{"compound": "yttrium gold silicide Y3Au4Si4", "space_group": "Immm, No. 71", "system": "point defect Ag_Au (3-fold site), with 12.5% silver", "method": "PBEsol", "density of states within about 0.4 eV of the Fermi level [states/eV per atom]": 0.386}